Computed values

RbLaTl2I6 [R3], neutral La-on-Tl antisite (site 1 of 2), 30-atom cell by PBEsol → M_tot per cell 1.95 μB, highest spin moment of any atom 0.464 μB
MnZn2WO6 [R3], Cd-for-Mn substitution, substitution level 1/4 by r2SCAN+rVV10 (remark: not the ground state) → M_tot per cell 15 μB, highest spin moment of any atom 4.259 μB
K6MnTe4 [P63mc], neutral Te vacancy (8-fold site), 44-atom cell by WC → M_tot per cell 20 μB, highest spin moment of any atom 4.377 μB
Ca2HgBr6 [C2/m], neutral Br vacancy (next to 2 Ca and 1 Hg), cell size N_atoms = 27 by rVV10 (remark: doubtful) → M_tot per cell 0.500 μB, highest spin moment of any atom 0.154 μB
beta-lutetium pyrosilicate, Ta-for-Lu substitution, 25% Ta-doped by mBEEF → M_tot per cell 2 μB, highest spin moment of any atom 1.448 μB
NaHgPO4 [Cmcm], Si-for-P substitution, substitution level 1/4 by r²SCAN → M_tot per cell 0.999 μB, highest spin moment of any atom 0.329 μB
SnGe4SiN8 [I-4], In-for-Ge substitution, substitution level 1/8 by PBEsol+SOC → M_tot per cell 1 μB, highest spin moment of any atom 0.298 μB, maximum absolute local orbital moment 0.000 μB
Ga2Te5 (digallium pentatelluride) [I4/m], Co-for-Te substitution (4-fold site), substitution level 1/20 by r²SCAN → M_tot per cell 1 μB, highest spin moment of any atom 1.343 μB
edgarite (Nb3FeS6), In-for-Fe substitution, substitution level 1/4 by HISS → M_tot per cell 2.678 μB, highest spin moment of any atom 1.820 μB
Ag5InF8 [I-4], neutral F interstitial, cell size N_atoms = 28 by r2SCAN+D3(BJ)-ATM → M_tot per cell 0.999 μB, highest spin moment of any atom 0.333 μB
KInTe2 [I4/mcm], neutral K vacancy, 32-atom cell by PBEsol+D3(BJ) (remark: doubtful: the moment doesn't fit the electron count, so bands are partly filled on this k-mesh) → M_tot per cell 0.720 μB, highest spin moment of any atom 0.042 μB
CsK2Br3 [P-3m1], Se-for-Br substitution (next to 6 K), substitution level 1/12 by PBEsol → M_tot per cell 1 μB, highest spin moment of any atom 0.792 μB
Ag3TaSSe3 [R3m], Mg-for-Ag substitution, substitution level 1/12 by r2SCAN+rVV10 → M_tot per cell 1 μB, highest spin moment of any atom 0.333 μB
MgMnC2O6 [R-3], neutral C vacancy, cell size N_atoms = 40 by r²SCAN → M_tot per cell 16 μB, highest spin moment of any atom 4.341 μB
TiMnO4 [I-4m2], Fe-for-Mn substitution, substitution level 1/5 by AM05 → M_tot per cell 15.92 μB, highest spin moment of any atom 3.037 μB
InGaAl2P4 [R3m], neutral Ga vacancy, cell size N_atoms = 32 by LAK (remark: doubtful: the moment doesn't fit the electron count, so bands are partly filled on this k-mesh) → M_tot per cell 1.222 μB, highest spin moment of any atom 0.323 μB
Ba3Rh2BiO9 [P-3m1], neutral interstitial C, cell size N_atoms = 30 by PBEsol → M_tot per cell 2 μB, highest spin moment of any atom 0.563 μB
In3AlN4 [Pm], neutral In vacancy (site 6 of 6), cell size N_atoms = 32 by r²SCAN → M_tot per cell 3 μB, highest spin moment of any atom 0.710 μB
eta-Fe5Si3, Al-for-Fe substitution (15-fold site), substitution level 1/20 by PBEsol (remark: doubtful) → M_tot per cell 24.96 μB
InMnGaF6 [P312], neutral Li interstitial, 27-atom cell by r²SCAN → M_tot per cell 14 μB, highest spin moment of any atom 4.393 μB
ilmenite-type cadmium metastannate, neutral Cd vacancy, cell size N_atoms = 40 by r2SCAN+D3(BJ) → M_tot per cell 2 μB, highest spin moment of any atom 0.187 μB
In2GaN3 [C2221], neutral Ga vacancy, cell size N_atoms = 24 by PBEsol+SOC (remark: doubtful: the moment doesn't fit the electron count, so bands are partly filled on this k-mesh) → M_tot per cell 2.894 μB, highest spin moment of any atom 0.496 μB, maximum absolute local orbital moment 0.001 μB
In3Ga3P4As2 [Pmm2], neutral In vacancy (next to 4 P), cell size N_atoms = 24 by PBEsol (remark: doubtful: the moment doesn't fit the electron count, so bands are partly filled on this k-mesh) → M_tot per cell 1.326 μB, highest spin moment of any atom 0.165 μB
BiTaO4 (bismuth tantalate) [P-1], P-for-O substitution (site 3 of 8), substitution level 1/16 by r²SCAN → M_tot per cell 1 μB, highest spin moment of any atom 0.539 μB
BaCaZnSe3 [Cmcm], neutral Ca vacancy, 36-atom cell by PBEsol (remark: doubtful: the moment doesn't fit the electron count, so bands are partly filled on this k-mesh) → M_tot per cell 0.937 μB, highest spin moment of any atom 0.102 μB
Cd2GeSe4 [I-4], neutral Cd-on-Ge antisite defect, cell size N_atoms = 35 by r²SCAN (remark: doubtful: the moment doesn't fit the electron count, so bands are partly filled on this k-mesh) → M_tot per cell 1.571 μB, highest spin moment of any atom 0.170 μB
AgGaPtO4 [Imma], Mn-for-Ag substitution, substitution level 1/4 by r²SCAN → M_tot per cell 4.042 μB, highest spin moment of any atom 4.229 μB
Sr3IrO6 [R-3], Cl-for-O substitution (site 1 of 2), substitution level 1/24 by PBEsol (remark: not the ground state) → M_tot per cell 11 μB, highest spin moment of any atom 1.269 μB
In4P3As [P3m1], Sn-for-In substitution (site 4 of 8), substitution level 1/24 by WC (remark: doubtful) → M_tot per cell 0.224 μB, highest spin moment of any atom 0.027 μB
KCdCO3F [P-6c2], neutral F vacancy, 42-atom cell by r²SCAN → M_tot per cell 1 μB, highest spin moment of any atom 0.058 μB
Bi2Si3O9 [P63/m], Fe-for-Si substitution, substitution level 1/6 by r2SCAN+rVV10 → M_tot per cell 4 μB, highest spin moment of any atom 3.068 μB
TiSiO4 (titanium orthosilicate) [F-43m], neutral Si vacancy, cell size N_atoms = 24 by r2SCAN+rVV10 → M_tot per cell 4 μB, highest spin moment of any atom 0.791 μB